{"formula": "SrPdIn3", "sg": "Pnma", "xc": "r2SCAN meta-GGA", "electronic density of states at the Fermi level N(EF) [per eV per atom]": 0.37}
{"formula": "Rb2MnCr2Se6", "sg": "C2/m", "xc": "r2SCAN+rVV10", "volume [Å³/atom]": 25.6}
{"formula": "NiMn3Cl8", "sg": "C222", "xc": "r2SCAN+U shifted to the HSE06 gap", "absorption threshold for vertical transitions at α = 1 μm⁻¹ [eV]": 3.99, "calculated absorption threshold measured from the band-gap energy [eV]": 0.17, "absorption threshold for vertical transitions at α = 10 μm⁻¹ [eV]": 5.70, "589 nm absorption coefficient due to k-conserving transitions [per μm]": 0.00, "theoretical maximum power conversion efficiency of a 0.5 μm thick solar cell from direct absorption [%]": 0.1}
{"formula": "SrMgPd2Ga4", "sg": "R-3m", "xc": "r2SCAN meta-GGA", "size of the Mg NMR quadrupolar coupling CQ [MHz]": 1.90, "highest Mg NQR frequency [MHz]": 0.569, "Vzz at the Pd nucleus [×10²¹ V/m²]": 4.34, "palladium electric field gradient (EFG) asymmetry parameter": 0.00, "size of the Pd NMR quadrupolar coupling CQ [MHz]": 69.3, "highest Pd NQR frequency [MHz]": 20.8}
{"formula": "Ga5ZnIr6", "sg": "#65", "xc": "r2SCAN meta-GGA", "electronic density of states at the Fermi level N(EF) [per eV per atom]": 0.14}
{"formula": "NaTlPu2Cl8", "sg": "P2/m", "xc": "r2SCAN+U", "mean Bader basin volume V_Bader of Na [Å^3]": 10.0, "mean Bader basin volume V_Bader of Tl [Å^3]": 32.0, "mean Bader basin volume V_Bader of Pu [Å^3]": 21.1, "mean Bader basin volume V_Bader of Cl [Å^3]": 35.8}
{"formula": "CuLa3GeSe7", "sg": "#173", "xc": "r2SCAN+rVV10", "B/G ratio": 1.91, "longitudinal wave velocity [km s⁻¹]": 4.05, "transverse elastic wave velocity vt [km s⁻¹]": 2.25, "Debye velocity [km s⁻¹]": 2.51, "θD [K]": 253, "minimum phonon thermal conductivity [W/m-K]": 0.55}
{"formula": "Li2MgPd2ZnGa2", "sg": "P-4m2", "xc": "r2SCAN meta-GGA", "interband imaginary permittivity ε″ at 0.5 eV": 50, "interband imaginary permittivity ε″ at 0.75 eV": 26, "interband imaginary permittivity ε″ at 1 eV": 15, "interband imaginary permittivity ε″ at 1.25 eV": 7.1, "interband imaginary permittivity ε″ at 1.5 eV": 4.3, "interband imaginary permittivity ε″ at 2 eV": 3.1}
{"formula": "Sn2AuLa8", "sg": "#12", "xc": "r2SCAN meta-GGA", "width of the photon-energy range with hyperbolic dispersion [eV]": 0.00, "average imaginary part of the interband relative permittivity (800–2500 nm)": 44}
{"formula": "AlGeTe", "sg": "#166", "xc": "r2SCAN+rVV10", "B/G ratio": 1.54, "longitudinal wave velocity [km s⁻¹]": 3.67, "transverse elastic wave velocity vt [km s⁻¹]": 2.17, "Debye velocity [km s⁻¹]": 2.40, "θD [K]": 235, "minimum phonon thermal conductivity [W/m-K]": 0.48}
{"formula": "FrPH2", "sg": "#59", "xc": "r2SCAN+rVV10 shifted to the HSE06 gap", "calculated absorption threshold measured from the band-gap energy [eV]": 0.04, "absorption threshold for vertical transitions at α = 10 μm⁻¹ [eV]": 3.78, "589 nm absorption coefficient due to k-conserving transitions [per μm]": 0.00, "theoretical maximum power conversion efficiency of a 0.5 μm thick solar cell from direct absorption [%]": 9.8}
{"formula": "Rb2ZnGeSe4", "sg": "I-42m", "xc": "r2SCAN+rVV10 shifted to the HSE06 gap", "n∞": 2.27, "ε_inf": 5.16, "n at 589 nm": 2.40, "birefringence in the long-wavelength limit": 0.213, "Δn at 589 nm": 0.248, "νd": 12}
{"formula": "C26H32N10NiS2", "sg": "#2", "xc": "r2SCAN+rVV10 shifted to the HSE06 gap", "absorption threshold for vertical transitions at α = 1 μm⁻¹ [eV]": 5.11, "calculated absorption threshold measured from the band-gap energy [eV]": 0.15, "absorption threshold for vertical transitions at α = 10 μm⁻¹ [eV]": 5.43, "589 nm absorption coefficient due to k-conserving transitions [per μm]": 0.00, "theoretical maximum power conversion efficiency of a 0.5 μm thick solar cell from direct absorption [%]": 0.0}
{"formula": "ZrYSi", "sg": "#129", "xc": "r2SCAN meta-GGA", "ρλ product along the least favorable axis [×10⁻¹⁶ Ω m²]": 47.7, "spin polarization P of the electric current [%]": 7}
{"formula": "La2Te", "sg": "#63", "xc": "r2SCAN+rVV10", "magnetization M [Bohr magnetons per atom]": 0.00}
{"formula": "BiPtNi", "sg": "#164", "xc": "r2SCAN+rVV10", "size of the Bi NMR quadrupolar coupling CQ [MHz]": 42.5, "highest Bi NQR frequency [MHz]": 7.09}